According to MACE-MPA-0 (machine-learned potential), triclinic ordered BeZn₀.₂₅Cd₀.₇₅Se₂ (P1) has a shear modulus (Hill average) of 28.05 GPa, a Young's modulus (Hill average) of 72.68 GPa, a highest zone-centre vibration of the computed cell of 491.2 cm⁻¹, an energy of mixing from BeZnSe2 and BeCdSe2 in the Pna21 structure of 4.827 meV/atom, a Poisson's ratio (Hill average) of 0.295 and a longitudinal speed of sound in a polycrystal of 4.407 km/s.

At the PET-OMat-S (machine-learned potential) level, tetragonal TiCuAl₂ (P4mm) shows a shear modulus (Hill average) of 48.85 GPa, a Young's modulus (Hill average) of 127.8 GPa, an elastic constant C11 of 151.6 GPa, an elastic constant C12 of 86.36 GPa, an elastic constant C13 of 98.73 GPa and an elastic constant C33 of 129.2 GPa.

According to PET-MAD-S 1.6 (machine-learned potential), monoclinic YWN₃ (Pm) has a shear modulus (Hill average) of 52.81 GPa, a Young's modulus (Hill average) of 137.9 GPa, a Poisson's ratio (Hill average) of 0.305, a longitudinal speed of sound in a polycrystal of 5.259 km/s, a transverse speed of sound in a polycrystal of 2.783 km/s and an elastic Debye temperature of 372.8 K.

At the PET-OMAD-S (machine-learned potential) level, orthorhombic SrGaAlTeSe₃ (Aem2) shows a shear modulus (Hill average) of 18.18 GPa, a Young's modulus (Hill average) of 45.40 GPa, a Poisson's ratio (Hill average) of 0.248, a longitudinal speed of sound in a polycrystal of 3.388 km/s, a transverse speed of sound in a polycrystal of 1.960 km/s and an elastic Debye temperature of 214.6 K.

At the PET-MAD-S 1.6 (machine-learned potential) level, rhombohedral Ta₂AlC (R3̄m) shows a shear modulus (Hill average) of 102.0 GPa, a Young's modulus (Hill average) of 251.8 GPa, an elastic constant C11 of 315.4 GPa, an elastic constant C12 of 90.79 GPa, an elastic constant C13 of 95.83 GPa and an elastic constant C33 of 237.4 GPa. In experiments on Ta2AlC (211 MAX phase, P63/mmc), the shear modulus is 121 GPa and the Young's modulus is 292 GPa.

According to PET-MAD-S 1.6 (machine-learned potential), Na2InYIBr5 (P1) has a shear modulus (Hill average) of 5.20 GPa, a Young's modulus (Hill average) of 14.02 GPa, a Poisson's ratio (Hill average) of 0.349, a longitudinal speed of sound in a polycrystal of 2.453 km/s, a transverse speed of sound in a polycrystal of 1.181 km/s and an elastic Debye temperature of 121.3 K.

At the Stillinger-Weber (force field) level, trigonal Cd₂ZnS₂Te (P3m1) shows a shear modulus (Hill average) of 32.76 GPa, a Young's modulus (Hill average) of 84.72 GPa, an elastic constant C11 of 120.9 GPa, an elastic constant C12 of 51.21 GPa, an elastic constant C13 of 40.37 GPa and an elastic constant C33 of 110.6 GPa.

According to DFT-PBEsol, orthorhombic BaCa₂FeO₅ (Immm) (remark: doubtful) has a shear modulus (Hill average) of 69.72 GPa, a Young's modulus (Hill average) of 177.0 GPa, a highest zone-centre vibration of the computed cell of 588.2 cm⁻¹, a Poisson's ratio (Hill average) of 0.269, a longitudinal speed of sound in a polycrystal of 6.597 km/s and a transverse speed of sound in a polycrystal of 3.708 km/s.

According to PET-OMat-S (machine-learned potential), orthorhombic AgNbSe₃ (Cmcm) has a shear modulus (Hill average) of 24.57 GPa, a Young's modulus (Hill average) of 65.32 GPa, a Poisson's ratio (Hill average) of 0.330, a longitudinal speed of sound in a polycrystal of 3.799 km/s, a transverse speed of sound in a polycrystal of 1.915 km/s and an elastic Debye temperature of 229.2 K.

At the PET-OMAD-S (machine-learned potential) level, orthorhombic TiNbW₂N₄ (Amm2) shows a shear modulus (Hill average) of 199.6 GPa, a Young's modulus (Hill average) of 496.1 GPa, a Poisson's ratio (Hill average) of 0.243, a longitudinal speed of sound in a polycrystal of 7.094 km/s, a transverse speed of sound in a polycrystal of 4.136 km/s and an elastic Debye temperature of 633.1 K.

At the DFT-PBEsol level, cubic SrMg₃Ge₂ (Pn3̄m) shows a shear modulus (Hill average) of 16.29 GPa, a Young's modulus (Hill average) of 43.12 GPa, a highest zone-centre vibration of the computed cell of 245.1 cm⁻¹, an energy of mixing from Mg2Ge and Sr2Ge in the Fm-3m structure of 146.1 meV/atom, a Poisson's ratio (Hill average) of 0.324 and a longitudinal speed of sound in a polycrystal of 4.375 km/s.

According to PET-OMAD-S (machine-learned potential), NaLiS (F-43m) has a shear modulus (Hill average) of 11.49 GPa, a Young's modulus (Hill average) of 31.69 GPa, an elastic constant C11 of 71.80 GPa, an elastic constant C12 of 29.62 GPa, an elastic constant C44 of 7.46 GPa and a Poisson's ratio (Hill average) of 0.379.

At the MACE-MPA-0 (machine-learned potential) level, rhombohedral CoAuAg₂ (R3m) shows a shear modulus (Hill average) of 31.77 GPa, a Young's modulus (Hill average) of 86.90 GPa, an elastic constant C11 of 169.3 GPa, an elastic constant C12 of 96.44 GPa, an elastic constant C13 of 71.51 GPa and an elastic constant C33 of 167.8 GPa.

At the MACE-MPA-0 (machine-learned potential) level, tetragonal Zr₃NbPd₂ (P4/mmm) shows a shear modulus (Hill average) of 24.56 GPa, a Young's modulus (Hill average) of 69.00 GPa, an elastic constant C11 of 153.7 GPa, an elastic constant C12 of 124.0 GPa, an elastic constant C13 of 103.8 GPa and an elastic constant C33 of 132.3 GPa.

According to DFT-PBEsol, triclinic CsLiTeBr₅Cl (P1) has a shear modulus (Hill average) of 4.45 GPa, a Young's modulus (Hill average) of 11.79 GPa, a highest zone-centre vibration of the computed cell of 275.4 cm⁻¹, an energy of mixing from CsLiTeCl6 and CsLiTeBr6 in the P312 structure of -0.493 meV/atom, a Poisson's ratio (Hill average) of 0.326 and a longitudinal speed of sound in a polycrystal of 2.210 km/s.

According to PET-OMAD-S (machine-learned potential), tetragonal TiTa₂Nb₃ (P4/mmm) has a shear modulus (Hill average) of 16.30 GPa, a Young's modulus (Hill average) of 47.14 GPa, an elastic constant C11 of 174.6 GPa, an elastic constant C12 of 127.2 GPa, an elastic constant C13 of 131.7 GPa and an elastic constant C33 of 169.7 GPa.